Computed values

Q: What does HSE give for orthorhombic indium orthovanadate?
A: The computed bandgap is 4.83 eV.

Task: estimate the r²SCAN result for AgTi₂ in #139 (under uniaxial strain of -2.25% in the [001] direction, other dimensions fixed).
Answer: computed bandgap 0.00 eV